Simulation summary

HSE06 ΔSCF on r²SCAN+rVV10 geometries run on clean AlN(10-10), surface N atom (bonded to 2 Al, and to C of the adsorbate; 0.1 Å above the adsorbate-free surface's top heavy atom) beside intact adsorbed Mo(CO)6, adsorbed at an areal density of 1.08/nm² (remark: its lab check passed, but had no case like this; a bond of the surface opens) finished: binding energy Eb of the nitrogen 1s level with respect to the vacuum level of the surface without adsorbates (calibrated to one measured line) = 401.49 eV, N 1s CLS relative to the substrate component = 0.37 eV
r²SCAN ΔSCF on r²SCAN+rVV10 geometries run on α-cristobalite SiO2 (101) with silanol number αOH = 4.9 nm⁻² (single silanols), N atom (in C6H18MoN3; bonded to 2 C and Mo; accepting an H bond from O; one of 3 alike) of the adsorbed product of the step O-H* + Mo(NMe2)4 → O-Mo(NMe2)3* + HNMe2, adsorbed at an areal density of 0.61/nm² (remark: its lab check passed, but had no case like this; the product may have lower forms) finished: binding energy Eb of the nitrogen 1s level with respect to the vacuum level of the surface without adsorbates (calibrated to one measured line) = 403.81 eV
r²SCAN ΔSCF on r²SCAN+rVV10 geometries run on bare β-Si3N4 (10-10) surface, surface N atom (bonded to 2 Si, and to In of the adsorbate; level with the adsorbate-free surface's top heavy atom; one of 2 alike) beside reacted InMe3 (split into CH3In (on N) and 2 × CH3 (on Si)), adsorbed at an areal density of 0.76/nm² (remark: its lab check passed, but had no case like this; other products may be lower) finished: binding energy Eb of the nitrogen 1s level with respect to the vacuum level of the surface without adsorbates (calibrated to one measured line) = 402.42 eV, N 1s CLS relative to the substrate component = -1.09 eV, initial-state part of BE(N 1s) − BE(substrate N 1s) = -0.87 eV, final-state contribution to the N 1s core-level shift relative to the substrate peak = -0.22 eV
HSE06 ΔSCF on r²SCAN+rVV10 geometries run on hydroxyl-covered monoclinic HfO2(-111) with OH densities of 2.3 nm⁻² (terminal) and 2.3 nm⁻² (bridging), N atom (in C4H12N2Zr; bonded to 2 C and Zr, and to Hf of the surface) of the adsorbed product of the step O-H* + O-Zr(NMe2)3* → (O)2Zr(NMe2)2* + HNMe2 (earlier: Zr(NMe2)4 binds at O-H and loses NMe2 as HNMe2), adsorbed at an areal density of 0.76/nm² (remark: its lab check passed, but had no case like this; the product may have lower forms) finished: binding energy Eb of the nitrogen 1s level with respect to the vacuum level of the surface without adsorbates (calibrated to one measured line) = 403.08 eV